crystal	symmetry	system	method	remark	result
Zn3Se2S(110) slab	Cmc21	-	r2SCAN+rVV10	-	γ_surf 0.54 J/m²
Ce2O2Se	P-3m1	(01-11) surface	r2SCAN	-	ionization energy 2.95 eV
LiAlTe2	I-42d	(101) surface	HSE06, as a correction to r2SCAN+rVV10	from the mean of two faces 0.9 eV apart; about 0.3 eV more on a face of like energy	HSE06 depth of the valence band maximum below the vacuum level 5.85 eV; electron affinity χ calculated with HSE06 2.77 eV
Nb3Mo	Fm-3m	-	r2SCAN	-	density 9.00 g cm⁻³; E_compound − E_competing phases 21 meV atom⁻¹; crystal binding energy relative to isolated atoms 6.29 eV per atom; density of states at the Fermi energy 1.08 per eV per atom
Pb5Zr2Ti3O15	Pmm2	neutral O vacancy	r2SCAN	-	net magnetic moment of the vacancy supercell relative to the pristine supercell 0.00 μ_B
Ta2NiSe4	P-3m1	-	r2SCAN+rVV10	-	density 9.22 g cm⁻³; E_compound − E_competing phases 89 meV atom⁻¹; crystal binding energy relative to isolated atoms 5.36 eV per atom; density of states at the Fermi energy 0.41 per eV per atom
HfGe2O6	P42/mnm	-	HSE06	-	smallest HSE06 direct gap between the first and second conduction bands near the band edge (up to 5 eV) 0.39 eV
Pd5AgP(001) slab	P4/mmm	-	r2SCAN	-	γ_surf 1.34 J/m²
Bi5CoFe4O15	P1	-	r2SCAN	-	largest local moment 3.63 μ_B; magnetization 0.00 T; energy by which FM order is favored over the best competing order -203 meV per magnetic atom
ordered Mg0.75Zn0.25O	Pm-3m	-	an optimally tuned hybrid with spin-orbit coupling	-	calculated E_gap 5.70 eV
Pb2As2Te5	P-3m1	-	HSE06	-	calculated E_gap 0.65 eV
Ga2GeTe	I-42d	carriers: electrons	HSE06	-	HSE06 electron effective mass along the lightest direction 0.06 m_0; largest principal electron effective mass (HSE06) 0.06 m_0; assured electron density-of-states effective mass (HSE06) 0.06 m_0; electron Fermi-surface complexity factor calculated with the HSE06 hybrid functional 0.9; assured n-type complexity factor calculated with the HSE06 hybrid functional 0.9; minimum same-k energy spacing from the lowest conduction band to the next near the conduction band minimum in HSE06 0.47 eV
orthorhombic gadolinium molybdate	-	-	r2SCAN	the magnetic order is undecided	net spin moment 0.00 μB per atom
ordered Hf0.5Zr0.5O2	P-1	Se-for-Zr substitution	the study of a defect in HSE06 (with r2SCAN's lattice and size correction)	-	donor level below the CBM (HSE06) 4.42 eV; EA − E_VBM of the defect (HSE06) 3.78 eV; HSE06 trap depth of the deepest defect level, relative to the nearest band edge 1.64 eV
ScGa	Cmcm	neutral Ga-site vacancy	r2SCAN	-	net magnetic moment of the vacancy supercell relative to the pristine supercell 1.39 μ_B
Hf2TaN4(111) slab	Fd-3m	-	r2SCAN	-	γ_surf 1.89 J/m²
MgZr5N6	C2/m	wavelength: 633, thickness: 10	r2SCAN, for the best-conducting or the mean polarisation	-	lowest plasmon resonance energy (max-conductivity or avg. polarization) 2.73 eV
BaSr2O3	P-3m1	-	r2SCAN	-	particle elongation (Gibbs–Wulff construction) 1.01; equilibrium crystal shape (ECS) flatness 1; Wulff area fraction of the main facet family 100 %; Wulff-shape surface energy Σγ_hkl A_hkl/ΣA_hkl 0.51 J/m²; 5 nm particle formation energy -2.803 eV per atom; Wulff shape sphericity Ψ 0.81
Sc15MnC8	P3m1	-	r2SCAN	-	largest local moment 3.47 μ_B; magnetization 0.10 T; magnitude of the spin polarization at the Fermi level 45 %; energy by which FM order is favored over the best competing order 21 meV per magnetic atom
Pb3TeSe2(11-20) slab	P-3m1	against: GaAs	band alignment in G0W0 (on r2SCAN's bands)	-	G0W0 ionization potential 5.35 eV; electron affinity from one-shot GW 4.39 eV; electron injection barrier from GaAs (G0W0) -0.22 eV; G0W0 valence band offset (hole barrier) from GaAs -0.39 eV; limiting band-offset barrier for carriers from GaAs (G₀W₀) -0.39 eV
Be15MoO16	Cm	-	r2SCAN	-	largest local moment 1.98 μ_B; magnetization 0.20 T; energy by which FM order is favored over the best competing order 263 meV per magnetic atom
TlLaZrO4	P4/nmm	-	r2SCAN+rVV10	-	density 7.41 g cm⁻³; E_compound − E_competing phases 92 meV atom⁻¹; crystal binding energy relative to isolated atoms 6.48 eV per atom
Y2O2(O2)	C2/m	-	r2SCAN for the defects, against the other code's G0W0 band edges	-	p-type limit of EF − EV(G0W0) 0.69 eV; depth of the n-type pinning level below the G₀W₀ quasiparticle CBM 3.22 eV
Y3Pd4Ga7(112) slab	C2/m	-	r2SCAN+rVV10	-	γ_surf 1.33 J/m²